* coherent epitaxial film of Al₀.₂₅Ga₀.₇₅N on the (0001) surface of GaN, Ga atom (bonded to 4 N at 1.93 to 1.95 Å; 2.4 Å from the defect's centre; 6.1 Å into the GaN from the interface at the Ga face (0001) of GaN) at interstitial H (charge +1; 5.4 Å into the GaN from the interface at the N face (000-1) of GaN) in a stack: PBEsol ΔSCF on HSE06 geometries (remark: atoms' shifts narrowly missed their lab check; one small model of the interface; the alloy is an ordered stand-in) XPS binding-energy shift of Ga 2p from the same atom's defect-free value 0.37 eV, Ga 2p initial-state shift referenced to the same atom without the defect 0.35 eV, final-state (screening) contribution to the Ga 2p binding energy shift relative to the same atom in the defect-free structure 0.02 eV
* low-density non-crystalline InGaZnO₄ (mass density 5.53 g/cm³), H atom (of a hydroxyl; nearest O at 0.987 and 1.80 Å; its O has Zn at 1.96 Å (which has 5 O), In at 2.14 Å (5 O)) at interstitial H (charge -1; as a hydroxyl; nearest metals Zn at 2.3 Å, In at 2.6 Å, Zn at 2.9 Å, In at 2.9 Å and Ga at 2.9 Å): LAK on r2SCAN geometries (remark: such values missed their lab check, which had only other elements; a learned potential made the glass; metals trap two of the electrons, and in HSE06 such forms are almost never as stable as charge +1) C_Q (e²qQ/h) of ²H 0.227 MHz, quadrupole asymmetry parameter η 0.03
* w-AlN, V(Al)-mediated Si(Al) diffusion, path: the lowest for long-range travel within one plane, charge -2: DFT-PBEsol (remark: not checked against measurements) diffusion energy barrier 3.03 eV
* amorphous In-Zn oxide (In:Zn = 1:3), H atom (neighbours Zn at 1.67 Å (which has 3 O), Zn at 1.71 Å (4 O); nearest O at 2.45 and 2.56 Å) at interstitial H (charge -1; as H on metal; nearest metals Zn at 1.7 Å, Zn at 1.7 Å, Zn at 2.5 Å, Zn at 2.7 Å and Zn at 2.8 Å): DFT-r2SCAN (remark: such values missed their lab check, which had only other elements; a learned potential made the glass; usually not the lowest form at this charge) C_Q (e²qQ/h) of ²H 0.054 MHz, quadrupole asymmetry parameter η 0.46
* calcium-doped ZrO₂, monoclinic P21/c polymorph, 3.12% cation-site substitution, 1.56% of O sites vacant as compensation, coherent with the (001) plane of the polar phase at -3% biaxial strain, in its own most stable orientation, one SQS supercell (Zr₃₁CaO₆₃): DFT (LDA) (remark: not checked against measurements) mean static dielectric constant at fixed strain 18.1, zero-frequency out-of-plane permittivity, strain-clamped, with the long axis along the film normal and an in-plane twofold axis 15.6, mean electronic dielectric constant 5.28, lowest principal static κ at fixed strain 15.5, intermediate principal static dielectric constant at constant strain 18.8, maximum principal static dielectric constant, strain-clamped 20.1
* amorphous In2O3, O atom (bonded to 4 In; 2.87 Å from the defect) at interstitial H (charge -1; as H on metal; nearest metals In at 1.8 Å, In at 2.0 Å, In at 2.8 Å, In at 3.2 Å and In at 3.3 Å): DFT-r2SCAN (remark: such values missed their lab check; a learned potential made the glass; usually not the lowest form at this charge) ¹⁷O C_Q -1.96 MHz, quadrupole asymmetry parameter η 0.61
* clean W(110), tetrakis(dimethylamido)hafnium adsorbed on a full inhibitor layer of acetic acid (bound by AcOH → C2H3O2* + ½ H2; 7.4 per nm²), less one molecule per cell,, surface cell area 1.48 nm², p = 10 Pa: transition-state theory on rev-vdW-DF2//r2SCAN+rVV10 (remark: not checked against measurements; with estimated vibrations) log10 of the equilibrium site occupancy (fraction of sites) by the intact molecule at 250 °C, neglecting reactions -11.9
* reaction N2* → 2 N* on Si-terminated CoSi2(111) precovered with 16.1 Si per nm², in-plane cell area 1.12 nm²: optB88-vdW//rev-vdW-DF2 (remark: not checked against measurements; the surface itself rearranges; the products may have a lower form, or attract) energy change of the surface reaction, each species adsorbed on its own 0.28 eV
* chlorine-passivated (2×1) reconstruction of the silicon (001) surface, outside the reaction site, reaction GaCl3(g) → GaCl2* + Cl* (dissociative adsorption) at the two atoms of one dimer (bare Si and bare Si), A = 2.36 nm² per surface cell: transition-state theory on rev-vdW-DF2//r2SCAN+rVV10 (remark: r2SCAN+rVV10 missed its lab check on barriers; the saddle may be that of another motion) log10 k (s⁻¹) for barrier crossing from the adsorbed state, 1000 °C 11.3
* Nb (Im3̄m, cubic), substitutional Ca solute on the Nb site at a coherent (112) twin boundary, after a lateral shift from the ideal structure: DFT-r2SCAN Q_Bader(Ca), site nearest the fault plane 1.08 e, distance between calcium and its closest atom, for Ca on the site nearest the fault plane 2.94 angstrom, Bader charge on Ca in the bulk-like region far from the fault 1.08 e, distance between Ca and its closest neighboring atom, far from the fault 2.989 angstrom, relaxation volume far from the fault 9.4 Å³
* amorphous indium zinc oxide with an atomic In:Zn ratio of 1:1, O atom (bonded to 1 In and 3 Zn; 3.14 Å from the defect) at interstitial H (charge -1; as H on metal; nearest metals Zn at 1.7 Å, Zn at 1.8 Å, In at 2.8 Å, Zn at 2.9 Å and Zn at 3.1 Å): DFT-r2SCAN (remark: such values missed their lab check; a learned potential made the glass; usually not the lowest form at this charge) ¹⁷O C_Q 1.66 MHz, quadrupole asymmetry parameter η 0.15
* the reaction MoCp2Cl2* → MoCpCl2* + (Cp)* on Mo(110): rev-vdW-DF2 (remark: this method missed its lab check; the path may rise further; it probably has a faster way to split; only an estimate, as no saddle converged; further bonds break past the saddle) energy barrier for the surface reaction from the adsorbed initial state 0.10 eV, transition-state energy relative to the gas-phase reactant -3.18 eV
* the gas-phase dissociative electron attachment e⁻ + Ir(CO)(CNMe) → Ir(CO)⁻ + CNMe, CNMe: methyl isocyanide: B2GP-PLYP-D3(BJ)//ωB97X-D3(BJ) (remark: not checked against measurements; includes a large, rough spin-orbit shift) thermodynamic threshold energy at 0 K 0.96 eV
* amorphous oxide with a metal composition of In:Ga:Zn = 5:1:3, O atom (bonded to 2 In and 2 Zn; 3.30 Å from the defect) at an O vacancy holding one H (charge +1; as H on metal; the missing O was bonded to 2 In, 1 Ga and 1 Zn; nearest metals Ga at 2.0 Å, In at 2.3 Å, In at 2.5 Å, Zn at 2.5 Å and In at 3.4 Å): DFT-r2SCAN (remark: such values missed their lab check; a learned potential made the glass) ¹⁷O C_Q 3.80 MHz, quadrupole asymmetry parameter η 0.48
* antipolar Pbca HfO₂ with a cation-site Sn fraction of 3.12% and an uncompensated O-site vacancy fraction of 3.12%, zero pressure, one Hf₃₁SnO₆₂ SQS: r2SCAN+rVV10 mean Bader charge on Sn atoms 0.53 e, mean Bader charge on Hf atoms 2.71 e, mean Bader charge on O atoms -1.36 e
* lone Cu adatom on two epitaxial Ru monolayers strained to the in-plane lattice of the underlying Ir(111): RPBE (remark: not checked against measurements; the added element's arrangement is assumed) activation energy for adatom hopping along the easiest direction 0.096 eV